Formula	Symmetry	Method	Bulk modulus [GPa]
PdPtCo3	R3m	DFT (PBEsol)	236
Co3Ni3Cu	R3m	SevenNet-0 (machine-learned potential)	182
MoFe2Pt3	P4/mmm	PET-OMat-S (machine-learned potential)	208
Fe2Pd2Ni5	C2/m	DFT (PBEsol)	210
AuSrP	P2_13	DFT (PBEsol)	62
Zn4SiGe3O12	R3	MACE-MPA-0 (machine-learned potential)	193
Cu2Pd2Ag4Fe	Cm	MACE-MPA-0 (machine-learned potential)	110
Cu3RuY4	P4/mmm	DFT (PBEsol)	86
Al3Au2IrHf3	P-62m	DFT (PBEsol)	162
GaV4MgC2	P-6m2	DFT (PBEsol)	151
Mo5W7	C2/m	PET-OMat-S (machine-learned potential)	275
Ta4CrW3N4	I4mm	hybrid DFT (HSE06)	344
AlPdMg4	I422	DFT (PBEsol)	61
wolframite-type gallium tantalate	-	SevenNet-l3i5+D3(BJ) (machine-learned potential)	199
CdPb2STe2	P-3m1	DFT (PBEsol)	53
Mo8W2Ta	C2/m	PET-MAD-S 1.6 (machine-learned potential)	189